1. CFN (Pmmn): rVV10 E_form -0.12 eV atom⁻¹